First-principles data

cristobalite-type phosphorus oxynitride in I212121 by r2SCAN+rVV10 => pressure dependence of the mean index of refraction d⟨n⟩/dP 7.01 10⁻³ per GPa, max. stress optical coefficient (SOC) 9.16 per TPa, maximum M2 (longitudinal acoustic mode) 2.20 10⁻¹⁵ s³/kg, Brillouin figure (n⁷p²/ρv)_max 199 10⁻⁹ m² s/kg
LiGaH4 (lithium tetrahydridogallate) in Cmcm by PBEsol => pressure dependence of the mean index of refraction d⟨n⟩/dP 92.34 10⁻³ per GPa, max. stress optical coefficient (SOC) 33.03 per TPa, Brillouin figure (n⁷p²/ρv)_max 1617.1 10⁻⁹ m² s/kg
Sr2RuH6 in Fm-3m by r2SCAN+rVV10 => pressure dependence of the mean index of refraction d⟨n⟩/dP 8.04 10⁻³ per GPa, max. stress optical coefficient (SOC) 4.18 per TPa, maximum M2 (longitudinal acoustic mode) 3.11 10⁻¹⁵ s³/kg, Brillouin figure (n⁷p²/ρv)_max 102 10⁻⁹ m² s/kg
RbBr3 (rubidium tribromide) in P21 by r²SCAN => pressure dependence of the mean index of refraction d⟨n⟩/dP 93.86 10⁻³ per GPa, max. stress optical coefficient (SOC) 307.54 per TPa, maximum M2 (longitudinal acoustic mode) 414.33 10⁻¹⁵ s³/kg, Brillouin figure (n⁷p²/ρv)_max 3340.1 10⁻⁹ m² s/kg